First-principles data

NiUB4 (space group I4/mmm), carbon on the boron site (3-fold site), 1 in 32 / DFT (PBEsol) / unit-cell parameter a: 7.391 Å / lattice parameter c: 8.392 Å / doped-site bond distance d_avg, averaged over the 3 nearest neighbours: 1.642 Å / change in cell volume per atom: -0.403 %
wurtzite-derived zinc titanium nitride, indium on the titanium site, 1 in 8 / r2SCAN meta-GGA / unit-cell parameter a: 5.701 Å / lattice parameter b: 6.579 Å / lattice parameter c: 5.191 Å / doped-site bond distance d_avg, averaged over the 4 nearest neighbours: 2.127 Å / change in cell volume per atom: 1.724 %
PbIn2HgCl4 (space group C2/m), tin on the indium site, 1 in 6 / r2SCAN meta-GGA / unit-cell parameter a: 13.63 Å / lattice parameter b: 4.220 Å / lattice parameter c: 9.091 Å / doped-site bond distance d_avg, averaged over the 8 nearest neighbours: 3.211 Å / change in cell volume per atom: -0.838 %
TaCuGe (space group Pnma) / r2SCAN meta-GGA / unit-cell parameter a: 6.353 Å / lattice parameter b: 3.712 Å / lattice parameter c: 7.413 Å
Sn12SrNa10 (space group I-43m), magnesium on the sodium site (4-fold site), 1 in 20 / r2SCAN meta-GGA / unit-cell parameter a: 11.22 Å / doped-site bond distance d_avg, averaged over the 4 nearest neighbours: 3.011 Å / change in cell volume per atom: -1.115 %
Pt5S2Se6Te2 (space group P1), bismuth on the tellurium site (site 1 of 2), 1 in 4 / r2SCAN+D3(BJ) / unit-cell parameter a: 3.760 Å / lattice parameter b: 5.179 Å / lattice parameter c: 16.43 Å / doped-site bond distance d_avg, averaged over the 3 nearest neighbours: 2.737 Å / change in cell volume per atom: -0.566 %
CuNi5Ge2 (space group Pbam) / r2SCAN meta-GGA / unit-cell parameter a: 5.003 Å / lattice parameter b: 9.994 Å / lattice parameter c: 3.584 Å
Cd3Pb4SeTe6 (space group P-1), gallium on the cadmium site (site 2 of 2), 1 in 6 / r2SCAN meta-GGA / unit-cell parameter a: 4.455 Å / lattice parameter b: 7.662 Å / lattice parameter c: 13.30 Å / doped-site bond distance d_avg, averaged over the 6 nearest neighbours: 3.053 Å / change in cell volume per atom: -0.593 %
PtCo5MoTa (space group P1) / DFT (PBEsol) / unit-cell parameter a: 6.608 Å / lattice parameter b: 6.612 Å / lattice parameter c: 6.683 Å / volumetric mass density: 13.21 g/cm3 / mean NN distance: 2.484 Å / mean nearest-neighbour (NN) distance of tantalum for a coordination number of 12: 2.600 Å
Bi5HfLa3 (space group P63/mcm), yttrium on the lanthanum site, 1 in 12 / r2SCAN meta-GGA / unit-cell parameter a: 9.839 Å / lattice parameter c: 6.561 Å / doped-site bond distance d_avg, averaged over the 9 nearest neighbours: 3.415 Å / change in cell volume per atom: -0.659 %
La2W3O12 (space group C2/c), Cr substituting for W (4-fold site), 1 in 6 / HSE06 hybrid DFT / unit-cell parameter a: 7.953 Å / lattice parameter b: 11.96 Å / lattice parameter c: 11.50 Å / doped-site bond distance d_avg, averaged over the 4 nearest neighbours: 1.630 Å / change in cell volume per atom: -0.762 %
SrGeOSe2 (space group P212121), calcium on the strontium site, 1 in 8 / HSE06 hybrid DFT / unit-cell parameter a: 4.751 Å / lattice parameter b: 8.351 Å / lattice parameter c: 12.70 Å / average nearest-neighbor distance at the doped site: 2.363 Å / change in cell volume per atom: -1.027 %
Li2K2SSe (space group P4mm) / r2SCAN meta-GGA / unit-cell parameter a: 4.404 Å / lattice parameter c: 7.094 Å
InIr2Sc4 (space group R-3m) / r2SCAN meta-GGA / unit-cell parameter a: 4.664 Å / lattice parameter c: 22.23 Å
Pd6Ca2Si (space group R-3m), lead on the silicon site, 1 in 4 / r2SCAN meta-GGA / unit-cell parameter a: 5.790 Å / lattice parameter c: 16.81 Å / doped-site bond distance d_avg, averaged over the 6 nearest neighbours: 2.604 Å / change in cell volume per atom: 3.436 %
La2Au4CuGa3 (space group P-4m2), Ni substituting for Au (site 2 of 3), 1 in 16 / DFT (PBEsol) / unit-cell parameter a: 4.417 Å / lattice parameter c: 10.18 Å / doped-site bond distance d_avg, averaged over the 4 nearest neighbours: 2.419 Å / change in cell volume per atom: -0.961 %
Ni8ZrLaB2 (space group P6/mmm), zinc on the nickel site (12-fold site), 1 in 24 / r2SCAN meta-GGA / unit-cell parameter a: 4.939 Å / lattice parameter c: 6.981 Å / doped-site bond distance d_avg, averaged over the 2 nearest neighbours: 2.203 Å / change in cell volume per atom: 0.939 %
NiPtRhW (space group I-4m2) / r2SCAN meta-GGA / unit-cell parameter a: 3.811 Å / lattice parameter c: 7.546 Å
SnZn2SiP4 (space group I-4), germanium on the phosphorus site, 1 in 16 / r2SCAN meta-GGA / unit-cell parameter a: 5.504 Å / lattice parameter c: 11.02 Å / doped-site bond distance d_avg, averaged over the 4 nearest neighbours: 2.464 Å / change in cell volume per atom: 0.791 %
SnTlFe2O6 (space group R3), manganese on the iron site (site 2 of 2), 1 in 8 / r2SCAN meta-GGA / unit-cell parameter a: 5.364 Å / lattice parameter c: 14.22 Å / doped-site bond distance d_avg, averaged over the 6 nearest neighbours: 2.167 Å / change in cell volume per atom: 0.347 %
beta-MoSi2 (space group P6222), Ru substituting for Si, 1 in 18 / r2SCAN meta-GGA / unit-cell parameter a: 4.642 Å / lattice parameter c: 6.503 Å / doped-site bond distance d_avg, averaged over the 10 nearest neighbours: 2.617 Å / change in cell volume per atom: 1.366 %
Co2Si (space group Pnma), Li substituting for Si, 1 in 8 / r2SCAN meta-GGA / unit-cell parameter a: 4.857 Å / lattice parameter b: 3.709 Å / lattice parameter c: 7.017 Å / doped-site bond distance d_avg, averaged over the 10 nearest neighbours: 2.421 Å / change in cell volume per atom: 0.868 %
ZrY4Si3 (space group P-31m), vanadium on the zirconium site, 1 in 4 / r2SCAN meta-GGA / unit-cell parameter a: 8.301 Å / lattice parameter c: 6.172 Å / doped-site bond distance d_avg, averaged over the 8 nearest neighbours: 2.808 Å / change in cell volume per atom: -1.858 %
Co5Rh2 (space group R-3m), iridium on the cobalt site (site 1 of 3), 20% Ir / DFT (PBEsol) / unit-cell parameter a: 2.603 Å / lattice parameter c: 43.34 Å / doped-site bond distance d_avg, averaged over the 12 nearest neighbours: 2.622 Å / change in cell volume per atom: 4.598 %
HgP2 (space group Pna21), Cd substituting for Hg, 12.5% Cd / HSE06 hybrid DFT / unit-cell parameter a: 9.863 Å / lattice parameter b: 5.436 Å / lattice parameter c: 5.169 Å / doped-site bond distance d_avg, averaged over the 4 nearest neighbours: 2.583 Å / change in cell volume per atom: 0.230 %
TiNb2Ta3C6 (space group P-1) / r2SCAN meta-GGA / unit-cell parameter a: 3.150 Å / lattice parameter b: 5.446 Å / lattice parameter c: 8.321 Å
AlAuNiZr (space group P-6m2) / r2SCAN meta-GGA / unit-cell parameter a: 4.254 Å / lattice parameter c: 8.388 Å
RbGaPH (space group P3m1), Cs substituting for Rb, 1 in 9 / r2SCAN meta-GGA / unit-cell parameter a: 3.962 Å / lattice parameter c: 6.335 Å / doped-site bond distance d_avg, averaged over the 3 nearest neighbours: 2.760 Å / change in cell volume per atom: 0.930 %
Ca4YIn5 (space group P4/mmm) / r2SCAN meta-GGA / unit-cell parameter a: 3.853 Å / lattice parameter c: 18.77 Å / volumetric mass density: 4.906 g/cm3 / mean NN distance: 3.296 Å / shortest interatomic distance d_min: 3.268 Å
PtCuAl6 (space group Pmmm), Si substituting for Al (site 1 of 3), 1 in 24 / r2SCAN meta-GGA / unit-cell parameter a: 2.762 Å / lattice parameter b: 5.651 Å / lattice parameter c: 7.621 Å / doped-site bond distance d_avg, averaged over the 12 nearest neighbours: 2.821 Å / change in cell volume per atom: -0.609 %
Hg3SSe2 (space group Cm), cadmium on the mercury site (next to 1 S and 3 Se), 1 in 18 / r2SCAN meta-GGA / unit-cell parameter a: 7.455 Å / lattice parameter b: 12.93 Å / lattice parameter c: 7.055 Å / doped-site bond distance d_avg, averaged over the 4 nearest neighbours: 2.633 Å / change in cell volume per atom: -0.118 %
HfZr2Ti3N6 (space group P2/m), B substituting for N (next to 4 Ti and 2 Zr), 1 in 12 / r2SCAN meta-GGA / unit-cell parameter a: 5.446 Å / lattice parameter b: 3.145 Å / lattice parameter c: 7.704 Å / doped-site bond distance d_avg, averaged over the 6 nearest neighbours: 2.214 Å / change in cell volume per atom: 1.443 %